Relaxed structures from a DFT study of these cases:
- MoO2Cl2 adsorbed on a full inhibitor layer of butanal (bound by butanal → C4H7O* + ½ H2; 5.4 per nm²) on bare Pt(111)
- MoO2Cl2 adsorbed on a full inhibitor layer of butanal (bound by butanal → C4H7O* + ½ H2; 5.4 per nm²), less one molecule per cell, on bare Pt(111)
- the reaction [C4H7O]* + MoO2Cl2 → Cl* + [C4H7O]MoO2Cl* at a full inhibitor layer of butanal (bound by butanal → C4H7O* + ½ H2; 5.4 per nm²), less one molecule per cell, on bare Pt(111)

They can include metastable forms and reference structures, such as a clean host or a free molecule. Learned potentials proposed many of the starting structures, and made any amorphous part.

A slab (C36Cl2H63MoO11Pt100), relaxed in r2SCAN+rVV10 with the first 50 atoms held:
213
Lattice="13.878 0 0 -6.939 12.0187 0 0 0 30" pbc="T T F"
Pt 0 1.602 6
Pt 2.776 1.602 6
Pt 5.551 1.602 6
Pt 8.327 1.602 6
Pt 11.102 1.602 6
Pt -1.388 4.006 6
Pt 1.388 4.006 6
Pt 4.163 4.006 6
Pt 6.939 4.006 6
Pt 9.715 4.006 6
Pt -2.776 6.41 6
Pt 0 6.41 6
Pt 2.776 6.41 6
Pt 5.551 6.41 6
Pt 8.327 6.41 6
Pt -4.163 8.814 6
Pt -1.388 8.814 6
Pt 1.388 8.814 6
Pt 4.163 8.814 6
Pt 6.939 8.814 6
Pt -5.551 11.217 6
Pt -2.776 11.217 6
Pt 0 11.217 6
Pt 2.776 11.217 6
Pt 5.551 11.217 6
Pt 1.388 0.801 8.266
Pt 4.163 0.801 8.266
Pt 6.939 0.801 8.266
Pt 9.715 0.801 8.266
Pt 12.49 0.801 8.266
Pt 0 3.205 8.266
Pt 2.776 3.205 8.266
Pt 5.551 3.205 8.266
Pt 8.327 3.205 8.266
Pt 11.102 3.205 8.266
Pt -1.388 5.609 8.266
Pt 1.388 5.609 8.266
Pt 4.163 5.609 8.266
Pt 6.939 5.609 8.266
Pt 9.715 5.609 8.266
Pt -2.776 8.012 8.266
Pt 0 8.012 8.266
Pt 2.776 8.012 8.266
Pt 5.551 8.012 8.266
Pt 8.327 8.012 8.266
Pt -4.163 10.416 8.266
Pt -1.388 10.416 8.266
Pt 1.388 10.416 8.266
Pt 4.163 10.416 8.266
Pt 6.939 10.416 8.266
Pt 2.787 0.021 10.536
Pt 8.364 0.008 10.487
Pt -1.373 2.381 10.481
Pt 1.407 2.415 10.516
Pt 4.213 2.394 10.529
Pt 6.966 2.396 10.494
Pt -2.762 4.787 10.492
Pt 0.061 4.809 10.539
Pt 2.796 4.832 10.536
Pt 5.585 4.839 10.499
Pt 8.395 4.78 10.516
Pt -4.135 7.242 10.518
Pt -1.345 7.204 10.477
Pt 6.952 7.181 10.518
Pt -2.772 9.635 10.533
Pt 0.069 9.61 10.493
Pt 5.564 9.579 10.495
Pt 4.218 12.014 10.514
Pt 9.743 2.38 10.619
Pt 1.413 7.224 10.606
Pt 4.215 7.221 10.627
Pt -5.505 9.624 10.575
Pt 2.824 9.556 10.576
Pt -6.885 11.976 10.57
Pt -1.384 12.016 10.558
Pt -1.317 4.019 12.701
Pt 4.248 4.039 12.735
Pt 7.018 4.05 12.736
Pt -2.717 6.411 12.719
Pt 7.035 8.765 12.728
Pt -1.356 8.871 12.686
Pt 2.835 11.223 12.708
Pt 0.062 1.622 12.767
Pt 2.878 1.681 12.791
Pt 8.36 6.379 12.756
Pt 0.103 6.48 12.84
Pt 2.858 6.462 12.845
Pt 0.086 11.232 12.755
Pt 5.697 11.158 12.779
Pt -2.656 11.293 12.835
Pt 11.192 1.567 12.926
Pt 5.68 1.656 12.934
Pt 8.454 1.665 12.852
Pt 1.481 4.035 12.969
Pt 9.798 4.049 13.026
Pt -4.107 8.737 12.984
Pt -5.408 11.23 12.998
Pt 5.589 6.361 13.101
Pt 4.267 8.836 13.08
Pt 1.44 8.875 13.066
C 11.888 1.433 14.743
C 6.383 1.645 14.745
C 1.69 3.357 14.795
C 0.85 9.455 14.836
C 4.824 9.5 14.823
C -4.655 11.426 14.791
O -0.77 1.56 14.893
O 7.616 1.677 14.898
C 10.247 4.144 14.947
C -3.961 8.529 14.904
O 5.418 10.596 14.869
O -3.417 11.366 14.89
O 2.389 2.354 14.973
C 5.695 5.96 15.035
Cl -1.007 6.337 14.968
O -0.286 9.153 15.246
H 2.583 10.601 15.241
O 11.384 3.924 15.298
H 8.297 7.337 15.416
H 7.925 8.995 15.405
H 4.36 4.402 15.521
H 3.588 5.965 15.48
O -2.849 8.576 15.47
H 8.224 4.099 15.644
H -0.054 4.186 15.587
O 6.742 6.105 15.62
H 4.536 2.031 15.722
C 8.703 8.3 15.744
H 10.774 0.061 15.816
H 0.776 0.435 15.827
H 10.07 1.654 15.825
C 4.494 5.452 15.824
H 9.072 5.601 15.84
C 1.752 10.167 15.8
C 11.017 1.121 15.93
C 5.488 1.545 15.944
C 0.961 3.992 15.936
H 5.239 0.477 16.014
C 9.184 4.518 15.95
C -5.459 11.646 16.04
H 1.393 4.989 16.09
H 3.778 8.12 16.066
C 4.644 8.782 16.129
H 5.524 8.133 16.204
H -6.095 10.768 16.188
H 2.146 9.344 16.406
H 0.004 11.259 16.429
H 8.43 0.151 16.488
C 1.056 11.197 16.711
Mo -1.391 8.115 16.827
H 0.413 2.224 16.964
H 2.813 0.899 17.105
C 6.116 2.048 17.24
H 6.174 3.139 17.196
C 0.909 3.162 17.21
C 8.94 8.324 17.248
H 3.807 10.465 17.16
H 12.664 0.853 17.264
C 11.717 1.398 17.257
H 7.145 1.692 17.309
H 11.969 2.458 17.281
C 4.734 5.583 17.326
C 4.58 9.719 17.336
H -3.783 11.224 17.335
C -4.599 11.947 17.264
C 9.571 4.151 17.379
H 5.512 10.285 17.406
H 1.911 2.899 17.547
H 9.621 3.065 17.452
H -4.3 7.484 17.519
H -4.379 9.221 17.527
H 10.576 4.529 17.579
H 5.673 5.089 17.576
H 4.891 6.635 17.564
Cl 0.738 7.493 17.598
O -2.207 6.899 17.67
O -1.651 9.534 17.714
H 7.08 7.356 17.785
H 7.021 9.119 17.842
H -0.815 4.258 17.945
H 3.477 3.969 18.009
H 2.662 5.534 17.956
C 7.649 8.251 18.041
C 3.608 5.038 18.178
C 1.148 10.925 18.208
C 0.144 3.883 18.312
H 7.59 4.325 18.257
H 9.868 1.326 18.427
H 4.304 1.969 18.444
C 8.606 4.683 18.425
H 8.58 5.772 18.422
H 5.292 0.512 18.525
H 0.712 0.648 18.518
C 10.915 1.022 18.496
C 5.332 1.603 18.466
H 0.6 10.03 18.493
H 2.18 10.802 18.537
H 3.351 8.428 18.575
C 4.285 8.993 18.641
C -5.4 11.954 18.557
H 0.697 4.744 18.689
H 3.988 11.967 18.674
H -5.82 10.968 18.768
H 0.726 11.763 18.767
H 5.082 8.3 18.91
H 7.851 8.231 19.114
H -0.051 3.214 19.154
H 3.819 5.183 19.239
H 2.172 0.211 19.403
H 11.338 1.504 19.38
H 5.796 1.977 19.382
H 8.911 4.362 19.423
H 4.18 9.705 19.462

A slab (C32Cl2H56MoO10Pt100), relaxed in r2SCAN+rVV10 with the first 50 atoms held:
201
Lattice="13.878 0 0 -6.939 12.0187 0 0 0 30" pbc="T T F"
Pt 0 1.602 6
Pt 2.776 1.602 6
Pt 5.551 1.602 6
Pt 8.327 1.602 6
Pt 11.102 1.602 6
Pt -1.388 4.006 6
Pt 1.388 4.006 6
Pt 4.163 4.006 6
Pt 6.939 4.006 6
Pt 9.715 4.006 6
Pt -2.776 6.41 6
Pt 0 6.41 6
Pt 2.776 6.41 6
Pt 5.551 6.41 6
Pt 8.327 6.41 6
Pt -4.163 8.814 6
Pt -1.388 8.814 6
Pt 1.388 8.814 6
Pt 4.163 8.814 6
Pt 6.939 8.814 6
Pt -5.551 11.217 6
Pt -2.776 11.217 6
Pt 0 11.217 6
Pt 2.776 11.217 6
Pt 5.551 11.217 6
Pt 1.388 0.801 8.266
Pt 4.163 0.801 8.266
Pt 6.939 0.801 8.266
Pt 9.715 0.801 8.266
Pt 12.49 0.801 8.266
Pt 0 3.205 8.266
Pt 2.776 3.205 8.266
Pt 5.551 3.205 8.266
Pt 8.327 3.205 8.266
Pt 11.102 3.205 8.266
Pt -1.388 5.609 8.266
Pt 1.388 5.609 8.266
Pt 4.163 5.609 8.266
Pt 6.939 5.609 8.266
Pt 9.715 5.609 8.266
Pt -2.776 8.012 8.266
Pt 0 8.012 8.266
Pt 2.776 8.012 8.266
Pt 5.551 8.012 8.266
Pt 8.327 8.012 8.266
Pt -4.163 10.416 8.266
Pt -1.388 10.416 8.266
Pt 1.388 10.416 8.266
Pt 4.163 10.416 8.266
Pt 6.939 10.416 8.266
Pt 2.798 0.008 10.508
Pt 8.36 0.017 10.499
Pt 11.138 0.021 10.529
Pt 1.431 2.43 10.506
Pt 4.245 2.395 10.543
Pt 6.975 2.402 10.522
Pt 12.496 2.376 10.499
Pt -2.756 4.781 10.487
Pt 0.048 4.803 10.509
Pt 2.799 4.798 10.533
Pt 5.588 4.832 10.527
Pt 8.381 4.793 10.519
Pt -4.133 7.232 10.522
Pt -1.364 7.203 10.516
Pt 1.441 7.236 10.515
Pt 6.949 7.209 10.515
Pt -2.743 9.621 10.527
Pt 2.791 9.613 10.528
Pt 5.584 9.62 10.486
Pt -6.878 11.998 10.527
Pt -1.37 12.017 10.549
Pt 9.735 2.396 10.638
Pt 4.217 7.203 10.557
Pt -5.486 9.625 10.578
Pt 0.025 9.581 10.562
Pt 0.074 1.61 12.734
Pt -1.277 3.991 12.723
Pt 8.345 6.447 12.732
Pt 0.112 11.218 12.746
Pt 2.849 1.671 12.752
Pt 4.224 4.022 12.78
Pt 6.989 4.052 12.762
Pt -2.628 6.372 12.761
Pt 0.102 6.421 12.755
Pt 2.825 6.429 12.779
Pt 7.014 8.847 12.768
Pt -1.274 8.863 12.834
Pt 4.246 8.858 12.79
Pt 2.869 11.238 12.772
Pt 5.626 11.223 12.787
Pt -2.687 11.278 12.799
Pt 8.472 1.674 12.863
Pt -4.076 8.783 12.926
Pt 5.644 1.638 12.983
Pt 11.215 1.619 13.028
Pt 1.461 4.021 12.995
Pt 9.773 4.092 12.97
Pt 5.585 6.422 13.027
Pt 1.494 8.831 13.018
Pt -5.478 11.261 12.952
C -3.353 8.619 14.737
C 6.421 1.378 14.753
C 10.031 4.771 14.784
C -4.831 11.565 14.774
O 7.659 1.467 14.869
C 5.552 6.559 14.95
O -2.131 8.727 14.893
C 11.498 1.779 14.976
C 1.406 3.832 14.976
O -3.056 5.699 14.961
C 1.591 8.692 14.991
O -3.628 11.406 14.98
H -0.375 4.973 15.203
H 3.585 5.736 15.226
H 0.322 10.4 15.191
O 12.24 2.63 15.406
H 3.717 11.887 15.394
H 0.589 0.803 15.508
O 2.049 2.964 15.506
H 4.871 3.773 15.485
O 2.087 7.722 15.5
O 6.402 7.254 15.556
H 8.979 7.497 15.575
H 8.909 3.198 15.676
C 0.568 4.829 15.742
H 1.1 5.785 15.665
C 4.512 5.866 15.785
Cl 4.93 9.61 15.784
C 1.022 9.833 15.814
H -1.617 11.99 15.81
C 10.742 0.839 15.89
H 9.717 1.225 15.947
C 9.242 4.204 15.93
C -4.259 8.325 15.899
C -5.755 11.981 15.887
C 5.626 1.013 15.972
H 4.686 1.572 15.972
H 8.328 4.818 15.957
H -4.937 9.18 16.001
H 1.874 10.498 16.015
H 7.406 11.161 16.029
C 5.034 4.506 16.283
H 6.111 4.561 16.457
H 4.28 6.51 16.647
H -0.359 8.569 16.856
H 2.612 1.136 16.951
H -2.691 7.359 16.973
C 0.357 9.357 17.108
C 1.925 0.318 17.171
H 12.386 0.312 17.152
H 7.333 0.586 17.201
H -0.24 3.505 17.214
H 10.968 3.847 17.154
C 0.308 4.448 17.194
C -3.529 8.018 17.203
C 11.382 0.727 17.269
C 6.401 1.154 17.279
C 9.961 4.253 17.277
H -1.421 5.729 17.35
H -2.552 9.949 17.265
H 6.695 2.198 17.413
H 3.254 3.974 17.389
Mo 6.095 8.341 17.396
H -0.24 10.196 17.476
H -4.406 11.485 17.473
C 4.322 4.102 17.564
H 10.077 5.293 17.586
H 11.51 1.727 17.691
H 1.253 4.28 17.715
H -4.214 7.457 17.843
O 7.276 9.479 17.801
H 3.586 10.845 17.833
H 4.71 3.161 17.948
C -0.491 5.541 17.888
H 0.072 6.475 17.922
H 1.935 8.073 17.881
C -3.048 9.254 17.945
H 0.38 1.578 18.023
H 9.102 2.419 18.046
Cl 7.147 6.417 18.213
C 1.302 8.897 18.208
C 3.637 11.866 18.209
H 9.553 0.217 18.329
C 0.993 0.719 18.302
C 9.204 3.467 18.336
H 4.464 4.859 18.338
H -3.887 9.771 18.413
H -1.569 11.622 18.397
C 5.598 0.667 18.479
H 8.2 3.868 18.488
H 1.956 9.706 18.533
H 4.644 1.19 18.568
O 4.884 8.418 18.563
H -6.609 11.916 18.58
H -2.338 8.988 18.732
H -0.744 5.261 18.912
H 0.734 8.562 19.079
H 1.568 0.997 19.189
H 4.095 11.827 19.199
H 9.724 3.498 19.294
H 6.154 0.821 19.405

A slab (C32Cl2H56MoO10Pt100), relaxed in r2SCAN+rVV10 with the first 50 atoms held:
201
Lattice="13.878 0 0 -6.939 12.0187 0 0 0 30" pbc="T T F"
Pt 0 1.602 6
Pt 2.776 1.602 6
Pt 5.551 1.602 6
Pt 8.327 1.602 6
Pt 11.102 1.602 6
Pt -1.388 4.006 6
Pt 1.388 4.006 6
Pt 4.163 4.006 6
Pt 6.939 4.006 6
Pt 9.715 4.006 6
Pt -2.776 6.41 6
Pt 0 6.41 6
Pt 2.776 6.41 6
Pt 5.551 6.41 6
Pt 8.327 6.41 6
Pt -4.163 8.814 6
Pt -1.388 8.814 6
Pt 1.388 8.814 6
Pt 4.163 8.814 6
Pt 6.939 8.814 6
Pt -5.551 11.217 6
Pt -2.776 11.217 6
Pt 0 11.217 6
Pt 2.776 11.217 6
Pt 5.551 11.217 6
Pt 1.388 0.801 8.266
Pt 4.163 0.801 8.266
Pt 6.939 0.801 8.266
Pt 9.715 0.801 8.266
Pt 12.49 0.801 8.266
Pt 0 3.205 8.266
Pt 2.776 3.205 8.266
Pt 5.551 3.205 8.266
Pt 8.327 3.205 8.266
Pt 11.102 3.205 8.266
Pt -1.388 5.609 8.266
Pt 1.388 5.609 8.266
Pt 4.163 5.609 8.266
Pt 6.939 5.609 8.266
Pt 9.715 5.609 8.266
Pt -2.776 8.012 8.266
Pt 0 8.012 8.266
Pt 2.776 8.012 8.266
Pt 5.551 8.012 8.266
Pt 8.327 8.012 8.266
Pt -4.163 10.416 8.266
Pt -1.388 10.416 8.266
Pt 1.388 10.416 8.266
Pt 4.163 10.416 8.266
Pt 6.939 10.416 8.266
Pt 2.797 0.007 10.507
Pt 8.362 0.02 10.496
Pt 11.14 0.021 10.529
Pt 1.433 2.429 10.507
Pt 4.244 2.394 10.544
Pt 6.975 2.402 10.52
Pt 12.5 2.373 10.498
Pt -2.752 4.78 10.487
Pt 0.051 4.798 10.512
Pt 2.797 4.795 10.535
Pt 5.585 4.831 10.526
Pt 8.38 4.796 10.518
Pt -4.135 7.232 10.528
Pt -1.364 7.198 10.516
Pt 1.442 7.236 10.515
Pt 6.948 7.208 10.514
Pt -2.748 9.619 10.528
Pt 2.792 9.614 10.528
Pt 5.584 9.618 10.488
Pt -6.876 11.994 10.526
Pt -1.372 12.017 10.548
Pt 9.736 2.4 10.637
Pt 4.215 7.203 10.555
Pt -5.484 9.621 10.584
Pt 0.024 9.578 10.556
Pt 0.08 1.601 12.734
Pt -1.269 3.986 12.727
Pt 8.337 6.445 12.736
Pt 0.118 11.222 12.738
Pt 2.854 1.663 12.754
Pt 4.223 4.015 12.785
Pt 6.989 4.05 12.761
Pt -2.62 6.369 12.759
Pt 0.11 6.413 12.755
Pt 2.824 6.42 12.776
Pt 7.011 8.843 12.771
Pt -1.27 8.858 12.812
Pt 4.244 8.855 12.792
Pt 2.869 11.241 12.768
Pt 5.628 11.223 12.786
Pt -2.682 11.281 12.797
Pt 8.473 1.678 12.866
Pt 5.653 1.639 12.985
Pt 11.216 1.623 13.015
Pt 1.466 4.008 13.014
Pt 9.771 4.099 12.968
Pt 5.582 6.417 13.014
Pt -4.082 8.766 12.953
Pt 1.496 8.829 13.016
Pt -5.474 11.252 12.952
C -3.304 8.658 14.745
C 6.429 1.398 14.759
C 10.033 4.811 14.768
O -2.067 8.735 14.829
C -4.808 11.531 14.766
O 7.665 1.49 14.882
O -3.053 5.746 14.926
C 5.535 6.581 14.933
C 11.485 1.848 14.955
C 1.392 3.793 14.994
C 1.541 8.71 14.994
O -3.597 11.382 14.955
H -0.316 5.05 15.204
H 3.562 5.781 15.204
H 0.216 10.377 15.155
O 12.177 2.752 15.363
H 4.803 3.794 15.439
H 3.759 11.939 15.414
O 1.989 2.891 15.524
O 6.366 7.303 15.535
O 2.016 7.743 15.528
H 0.677 0.791 15.566
H 8.985 3.233 15.731
H 1.197 5.745 15.72
Cl 4.766 9.591 15.732
H 5.284 0.007 15.782
C 0.599 4.826 15.763
C 4.492 5.89 15.765
C 0.944 9.857 15.788
C 10.777 0.898 15.894
C 9.261 4.269 15.934
H 8.312 4.829 15.918
C -5.715 11.919 15.9
C 5.62 1.035 15.968
H 9.746 1.267 15.976
H 4.695 1.62 15.968
H 9.304 7.51 15.962
C -4.091 8.494 16.018
H -4.912 9.216 16.015
H 1.77 10.563 15.954
H 7.404 11.133 16
C 4.988 4.514 16.245
H 6.069 4.541 16.409
H 4.261 6.521 16.637
H -0.287 8.499 16.885
H 2.76 0.894 16.994
H 12.456 0.401 17.123
C 0.314 9.385 17.1
C 1.98 0.158 17.199
H 7.299 0.528 17.202
H -0.375 3.565 17.193
H 10.995 4.077 17.181
C 0.275 4.442 17.202
H -2.404 7.873 17.166
C -3.188 8.629 17.244
H -2.679 9.595 17.179
C 11.453 0.815 17.258
C 6.381 1.117 17.287
C 9.965 4.431 17.279
H 3.198 4.069 17.37
H -1.29 5.928 17.359
Mo 5.947 8.363 17.366
H -0.393 10.157 17.415
H 6.698 2.148 17.468
C 4.276 4.116 17.526
H 10.021 5.492 17.534
H -4.453 11.258 17.508
H 11.587 1.824 17.657
H 1.187 4.157 17.732
O 7.074 9.552 17.774
H 4.603 3.135 17.869
C -0.404 5.605 17.911
H 2.053 8.378 17.932
H 3.652 10.947 17.873
H 0.577 1.586 18.02
H 0.272 6.46 17.989
H 9.219 2.588 18.137
Cl 7.031 6.469 18.203
C 1.295 9.104 18.227
C 3.732 11.972 18.235
C 1.082 0.664 18.316
H 4.485 4.835 18.321
H -1.719 11.594 18.285
H 9.658 0.339 18.384
C 9.247 3.654 18.372
C 5.545 0.605 18.454
H 8.216 3.996 18.492
O 4.715 8.404 18.513
H 1.81 10.014 18.537
H 4.642 1.201 18.6
C -3.891 8.502 18.585
H -6.613 11.943 18.583
H 9.497 7.533 18.693
H -4.653 9.269 18.722
H -0.717 5.329 18.92
H 0.771 8.709 19.101
H 1.67 0.878 19.211
H 4.223 11.939 19.21
H 9.751 3.771 19.333
H 6.116 0.628 19.384
H -3.164 8.6 19.394

A slab (C32Cl2H56MoO10Pt100), relaxed in r2SCAN+rVV10 with the first 50 atoms held:
201
Lattice="13.878 0 0 -6.939 12.0187 0 0 0 30" pbc="T T F"
Pt 0 1.602 6
Pt 2.776 1.602 6
Pt 5.551 1.602 6
Pt 8.327 1.602 6
Pt 11.102 1.602 6
Pt -1.388 4.006 6
Pt 1.388 4.006 6
Pt 4.163 4.006 6
Pt 6.939 4.006 6
Pt 9.715 4.006 6
Pt -2.776 6.41 6
Pt 0 6.41 6
Pt 2.776 6.41 6
Pt 5.551 6.41 6
Pt 8.327 6.41 6
Pt -4.163 8.814 6
Pt -1.388 8.814 6
Pt 1.388 8.814 6
Pt 4.163 8.814 6
Pt 6.939 8.814 6
Pt -5.551 11.217 6
Pt -2.776 11.217 6
Pt 0 11.217 6
Pt 2.776 11.217 6
Pt 5.551 11.217 6
Pt 1.388 0.801 8.266
Pt 4.163 0.801 8.266
Pt 6.939 0.801 8.266
Pt 9.715 0.801 8.266
Pt 12.49 0.801 8.266
Pt 0 3.205 8.266
Pt 2.776 3.205 8.266
Pt 5.551 3.205 8.266
Pt 8.327 3.205 8.266
Pt 11.102 3.205 8.266
Pt -1.388 5.609 8.266
Pt 1.388 5.609 8.266
Pt 4.163 5.609 8.266
Pt 6.939 5.609 8.266
Pt 9.715 5.609 8.266
Pt -2.776 8.012 8.266
Pt 0 8.012 8.266
Pt 2.776 8.012 8.266
Pt 5.551 8.012 8.266
Pt 8.327 8.012 8.266
Pt -4.163 10.416 8.266
Pt -1.388 10.416 8.266
Pt 1.388 10.416 8.266
Pt 4.163 10.416 8.266
Pt 6.939 10.416 8.266
Pt 8.372 0.002 10.491
Pt 1.424 2.41 10.515
Pt 4.24 2.384 10.533
Pt 6.985 2.373 10.504
Pt -2.742 4.78 10.497
Pt 2.806 4.781 10.523
Pt 5.597 4.806 10.521
Pt 8.405 4.768 10.514
Pt -4.141 7.236 10.488
Pt -1.342 7.209 10.487
Pt 1.43 7.177 10.492
Pt 4.219 7.189 10.542
Pt 6.957 7.182 10.509
Pt 0.017 9.6 10.488
Pt 2.834 9.613 10.476
Pt 5.576 9.604 10.512
Pt -4.14 11.998 10.502
Pt 11.179 0.02 10.563
Pt -1.367 2.391 10.555
Pt 9.756 2.374 10.635
Pt 0.037 4.777 10.606
Pt -5.489 9.62 10.571
Pt -2.739 9.596 10.61
Pt -6.89 11.977 10.586
Pt -1.386 12.008 10.561
Pt 2.872 1.614 12.735
Pt 7.043 4.002 12.734
Pt -2.693 6.419 12.681
Pt 8.385 6.371 12.742
Pt 1.5 8.82 12.705
Pt 7.025 8.764 12.724
Pt 0.113 11.181 12.734
Pt 2.853 11.207 12.742
Pt 0.1 1.608 12.775
Pt 4.257 3.983 12.781
Pt 0.091 6.405 12.827
Pt 2.87 6.401 12.774
Pt -2.665 11.176 12.85
Pt 5.664 1.595 12.945
Pt 8.486 1.627 12.856
Pt -1.279 4.031 12.852
Pt -1.26 8.801 12.923
Pt 4.216 8.779 12.883
Pt 5.673 11.123 12.892
Pt 1.512 4.003 13.014
Pt 9.824 4.026 12.982
Pt 5.634 6.372 12.997
Pt -4.106 8.713 13.012
Pt -5.411 11.22 12.978
Pt 11.242 1.528 13.052
C 6.412 1.53 14.742
C -4.666 11.599 14.75
C 10.532 4.329 14.776
C -0.761 8.337 14.766
O 7.651 1.533 14.864
C 1.977 4.037 14.938
O -2.118 4.313 14.915
C -4.126 8.136 14.91
O -3.458 11.361 14.937
C 11.61 1.444 15.001
C 5.701 6.379 14.954
O -0.255 7.236 14.96
H 7.015 4.746 15.192
Cl 5.502 10.533 15.199
O 3.122 3.849 15.287
O -3.263 7.397 15.331
H 0.792 0.897 15.424
O 12.712 1.731 15.399
H 5.328 4.386 15.421
Mo 3.529 8.746 15.397
H 8.055 9.387 15.388
O 2.292 9.921 15.374
H 10.003 0.159 15.532
H 0.245 5.105 15.514
O 2.735 7.236 15.451
O 5.438 7.386 15.596
H -1.916 9.859 15.65
C 6.103 5.117 15.677
H -0.181 10.075 15.726
H 9.082 5.469 15.771
H 7.922 7.706 15.79
C 8.615 8.558 15.816
C 1.436 0.13 15.859
H 4.908 0.601 15.862
C 10.499 1.046 15.939
H 9.74 1.831 15.885
H 0.211 3.411 15.877
C 0.859 4.295 15.909
C -0.984 9.336 15.868
C 5.575 1.462 15.98
H 4.902 2.328 15.97
H 8.926 3.749 16.023
C 9.661 4.562 15.982
H -6.207 11.359 16.146
H 2.794 1.519 16.773
C 2.186 0.66 17.073
H 7.027 0.477 17.212
C 6.244 5.263 17.188
H -2.772 5.573 17.178
H 0.936 7.717 17.182
C 6.393 1.367 17.261
H 7.08 2.217 17.315
C 1.339 4.609 17.32
C 10.465 4.693 17.269
H 1.977 5.496 17.284
H -1.594 7.869 17.312
C -4.817 8.822 17.252
C -0.963 8.763 17.285
H -4.119 9.667 17.26
H 11.72 0.021 17.371
C 10.975 0.82 17.37
H 11.138 3.836 17.352
H 6.827 6.161 17.413
H -4.062 11.92 17.448
H 6.83 4.414 17.551
H 4.323 6.178 17.605
H -4.253 7.958 17.614
H 11.482 1.717 17.736
H 1.961 3.79 17.691
H 4.319 4.418 17.687
Cl 4.135 9.038 17.653
H 0.479 1.791 17.782
C 0.434 8.458 17.805
H 1.055 9.356 17.808
H 7.28 9.948 17.799
C 4.907 5.311 17.912
H -0.467 5.659 17.882
H -1.446 9.501 17.936
H 2.366 11.577 17.913
C 1.202 1.066 18.163
H 7.189 8.25 18.192
C 7.871 9.103 18.157
C 9.818 0.448 18.285
H -0.47 3.951 18.325
C 0.159 4.843 18.251
H 9.088 1.26 18.351
H 0.639 0.203 18.523
H 4.877 0.437 18.501
C 5.517 1.321 18.504
C 9.592 4.794 18.509
H 8.932 5.663 18.467
H 4.87 2.2 18.567
H 8.965 3.906 18.628
H 0.396 8.073 18.826
H 1.717 1.514 19.015
H 5.048 5.367 18.993
H 8.194 9.323 19.177
H 10.172 0.229 19.293
H 0.496 5.105 19.256
H 6.127 1.288 19.408
H 10.208 4.886 19.405
